Crystal  Case  Method  Remark  Result
near-interface Ge dangling bond backed by three Ge, GeO2 on Ge(001)  0.9 Å into the Ge from interface 1, total charge 0, reaction: Ge• + HCl → Ge-Cl + H  HSE  one path at one site in one model; an end point may not be fully relaxed; may include a change elsewhere in the stack; not checked against measurements  Ea,fwd 1.55 eV; reverse activation energy 0.32 eV; reaction energy 1.23 eV
a Si dangling bond (backed by one Ge, one O and one Si) near the interface of HfO2/SiO2 on Si0.75Ge0.25(001) strained to Si  0.6 Å into the Si0.75Ge0.25 from interface 1, the upper (001) face of Si0.75Ge0.25 against SiO2, total charge 0, reaction: Si-H + H2S → Si-SH + H2  r²SCAN+rVV10  one path at one site in one model; an end point may not be fully relaxed; the reactants have a lower arrangement; not checked against measurements  Ea,fwd 3.48 eV
V_O close to the interface in SiO2/Si(001) model 2  1.4 Å into the Si from interface 1, total charge 0, reaction: Si-Si + HCl → Si-Cl + H-Si  r²SCAN+rVV10  one path at one site in one model; may include a change elsewhere in the stack; not checked against measurements  Ea,fwd 1.30 eV; reverse activation energy 1.34 eV; reaction energy -0.04 eV
normal Si-O bond near the interface of a-Al2O3 on a-SiO2  0.4 Å into the amorphous Al2O3 from interface 1, total charge 0, reaction: Si-O + H2O → Si-OH + H-O  r²SCAN  one path at one site in one model; not checked against measurements  Ea,fwd 2.64 eV; reverse activation energy 1.90 eV; reaction energy 0.74 eV